Computed values

a-In–Ga–Zn–O with cation ratio In:Ga:Zn = 2:1:1, O vacancy with one H 3.4 Å away (charge 0; as H on metal; the missing O was bonded to 3 In and 1 Zn; the metals nearest to the vacant site are Ga at 1.7 Å, In at 1.8 Å, In at 2.3 Å, Zn at 2.9 Å and In at 3.6 Å)
functional: hybrid DFT (HSE06)
remark: not checked against measurements; a learned potential made the glass
energy relative to the mean of the two neighbouring charge states (positive if this form is never stable): 1.50 eV

a-In–Ga–Zn–O with cation ratio In:Ga:Zn = 3:1:2, interstitial H (charge 0; as H on metal; nearest metals Zn at 1.7 Å, Zn at 1.9 Å, Zn at 2.7 Å, In at 3.0 Å and Zn at 3.1 Å)
functional: hybrid DFT (HSE06)
remark: not checked against measurements; a learned potential made the glass; the structure isn't a minimum in HSE06
energy relative to the mean of the two neighbouring charge states (positive if this form is never stable, counting only the hydride at -1): 2.19 eV

amorphous gallium zinc oxide with an atomic Ga:Zn ratio of 1:2, O vacancy with one H 2.9 Å away (charge 0; as H on metal; the missing O was bonded to 1 Ga and 3 Zn; the metals nearest to the vacant site are Zn at 1.7 Å, Zn at 1.9 Å, Ga at 3.4 Å, Zn at 3.4 Å and Ga at 3.6 Å)
functional: hybrid DFT (HSE06)
remark: not checked against measurements; a learned potential made the glass
energy relative to the mean of the two neighbouring charge states (positive if this form is never stable): 1.34 eV

amorphous indium zinc oxide with an atomic In:Zn ratio of 1:3, interstitial H (charge 0; as H on metal; nearest metals Zn at 1.7 Å, Zn at 1.8 Å, Zn at 2.8 Å, Zn at 2.9 Å and In at 2.9 Å)
functional: hybrid DFT (HSE06)
remark: not checked against measurements; a learned potential made the glass; the structure isn't a minimum in HSE06
energy relative to the mean of the two neighbouring charge states (positive if this form is never stable, counting only the hydride at -1): 2.01 eV

a-In–Ga–Zn–O with cation ratio In:Ga:Zn = 2:1:2, O vacancy with one H 3.8 Å away (charge 0; as H on metal; the missing O was bonded to 2 In and 1 Zn; the metals nearest to the vacant site are Zn at 1.6 Å, Ga at 1.8 Å, Zn at 2.2 Å, Zn at 3.1 Å and In at 3.1 Å)
functional: hybrid DFT (HSE06)
remark: not checked against measurements; a learned potential made the glass
energy relative to the mean of the two neighbouring charge states (positive if this form is never stable): 1.61 eV

a-In–Ga–Zn–O with cation ratio In:Ga:Zn = 2:3:1, O vacancy (charge +1; the missing O was bonded to 3 In; nearest metals In at 1.7 Å, In at 2.2 Å, In at 2.3 Å, Ga at 3.1 Å and Zn at 3.4 Å)
functional: hybrid DFT (HSE06)
remark: not checked against measurements; a learned potential made the glass
energy relative to the mean of the two neighbouring charge states (positive if this form is never stable): 0.86 eV

a-InGaZnO4 obtained at a quenching rate of 3 K ps⁻¹, O vacancy (charge +1; the missing O was bonded to 1 Ga and 2 Zn; nearest metals Ga at 1.8 Å, Zn at 2.1 Å, Zn at 2.1 Å, Zn at 3.2 Å and Zn at 3.5 Å)
functional: hybrid DFT (HSE06)
remark: not checked against measurements; a learned potential made the glass
energy relative to the mean of the two neighbouring charge states (positive if this form is never stable): 1.49 eV

amorphous indium zinc oxide with an atomic In:Zn ratio of 1:5, O vacancy with one H 2.1 Å away (charge 0; as H on metal; the missing O was bonded to 4 Zn; the metals nearest to the vacant site are Zn at 1.9 Å, Zn at 2.0 Å, Zn at 2.1 Å, Zn at 2.4 Å and Zn at 2.7 Å)
functional: hybrid DFT (HSE06)
remark: not checked against measurements; a learned potential made the glass; it may ionize in a larger cell
energy relative to the mean of the two neighbouring charge states (positive if this form is never stable): 1.07 eV